Computed values

HSE06 on r2SCAN geometries gives an In atom (neighbours O at 2.12, 2.13, 2.18 and 2.32 Å; nearest metal Ga at 2.97 Å; 1.69 Å from the defect) with the most spin in its sphere at an O vacancy holding one H (charge 0; as H on metal; the missing O was bonded to 1 In, 1 Ga and 1 Zn; nearest metals In at 1.7 Å, Zn at 2.2 Å, Zn at 3.2 Å, In at 3.4 Å and Ga at 3.4 Å) in InGaZnO$_{4}$ (amorphous, low density, 4.75 g/cm³) (remark: not checked against measurements; a learned potential made the glass; this method's Ga and In couplings were 30 to 70% too small in two measured radicals; the isotropic part lacks core polarization; this form is never the stable one in HSE06) an isotropic hyperfine interaction with the indium-115 nucleus of 5818 MHz, a weakest principal hyperfine coupling to the indium-115 nucleus of 5716 MHz, a ¹¹⁵In HFCC (intermediate-magnitude principal component) of 5719 MHz and a ¹¹⁵In A-tensor principal value (largest by absolute value) of 6020 MHz.